clean Cu(100), full inhibitor layer of (dimethylamino)trimethylsilane (bound by SiMe3(NMe2) → SiC5H14N* + ½ H2), 2.0 molecules per nm² in a 1.01 nm² surface cell by r2SCAN+rVV10 (remark: the full layer is unfavourable at 200 °C and 100 Pa) -> mean surface-adsorbate C-Cu bond length 2.10 Å, mean surface-adsorbate N-Cu bond length 2.19 Å, Bader charge of the largest adsorbed moiety of a molecule, averaged over the molecules -0.41 e, change in surface dipole moment per simulation cell from the uninhibited surface (positive when its positive end faces outward) 0.78 e Å